DFT results

| compound | symmetry | system | functional | calculated energy gap [eV] |
|---|---|---|---|---|
| tetragonal ordered MgS₀.₅Se₀.₅ | P4̄m2, No. 115 | +0.5% biaxial strain parallel to (100) | hybrid DFT (HSE06) | 3.80 |